{"compound": "Mn₃B₄", "space_group": "No. 71", "system": "single zinc impurity atom", "method": "r2SCAN", "remark": "it replaces Mn; with a chemical potential of -0.86 eV for the replaced atom", "heat of solution from its element [eV]": 1.50}
{"compound": "Zn₂Pt₂La₃Ge₄", "space_group": "No. 71", "system": "neutral Pt monovacancy, under platinum-rich conditions", "method": "r2SCAN", "unrelaxed formation energy [eV]": 2.33, "change of net moment [μB]": 0.0}
{"compound": "rutile GeO2", "space_group": "P42/mnm", "system": "Si on Ge's site next to a vacancy of Ge", "method": "HSE06", "remark": "the host may rearrange around Si_Ge–v_Ge(0); Si_Ge–v_Ge can rearrange into a lower defect; v_Ge(0) can rearrange into a lower defect; the host may rearrange around v_Ge(0); v_Ge can rearrange into a lower defect", "binding energy (positive if they attract) (Si_Ge(0) + v_Ge(0) → Si_Ge–v_Ge(0)) [eV]": -0.06}
{"compound": "BiNiO3", "space_group": "P21/m", "system": "neutral O vacancy, site 2e at 0.85 0.25 0.03, O-rich", "method": "r2SCAN+U", "change of net moment [μB]": 0.0}